First-principles data

Compound	Space group	Theory	Result
NiPt3Ag2	P-3m1	r²SCAN	3d-projected local density of states at the Fermi level per eV per nickel atom 0.76; 5d-projected local density of states at the Fermi level per eV per platinum atom 0.62; 4d-projected local density of states at the Fermi level per eV per silver atom 0.053
Al8C3N4	R-3m	r²SCAN	3p-projected local density of states at the Fermi level per eV per aluminum atom 0.035; 2p-projected local density of states at the Fermi level per eV per carbon atom 0.28; 2p-projected local density of states at the Fermi level per eV per nitrogen atom 0.010
Th7Te12	P-6	r2SCAN+rVV10	6d-projected local density of states at the Fermi level per eV per thorium atom 0.37; 5f-projected local density of states at the Fermi level per eV per thorium atom 0.24; 5s-projected local density of states at the Fermi level per eV per tellurium atom 0.007; 5p-projected local density of states at the Fermi level per eV per tellurium atom 0.033
Hf3ZrCo4	R-3m	r²SCAN	5d-projected local density of states at the Fermi level per eV per hafnium atom 0.46; 4d-projected local density of states at the Fermi level per eV per zirconium atom 0.55; 3d-projected local density of states at the Fermi level per eV per cobalt atom 0.15
MgHg4Te5	P3m1	r2SCAN+rVV10	5d-projected local density of states at the Fermi level per eV per mercury atom 0.001; 5s-projected local density of states at the Fermi level per eV per tellurium atom 0.00; 5p-projected local density of states at the Fermi level per eV per tellurium atom 0.007
Nd3Ni6Si2	Im-3m	r²SCAN	5d-projected local density of states at the Fermi level per eV per neodymium atom 0.25; 3d-projected local density of states at the Fermi level per eV per nickel atom 0.41; 3p-projected local density of states at the Fermi level per eV per silicon atom 0.34
BaPt5Ge3	Cmcm	r²SCAN	5d-projected local density of states at the Fermi level per eV per barium atom 0.29; 5d-projected local density of states at the Fermi level per eV per platinum atom 0.31; 4s-projected local density of states at the Fermi level per eV per germanium atom 0.060; 4p-projected local density of states at the Fermi level per eV per germanium atom 0.34
Hf3Ti3In2	Pmmm	r²SCAN	5d-projected local density of states at the Fermi level per eV per hafnium atom 0.72; 3d-projected local density of states at the Fermi level per eV per titanium atom 0.84; 5s-projected local density of states at the Fermi level per eV per indium atom 0.007; 5p-projected local density of states at the Fermi level per eV per indium atom 0.16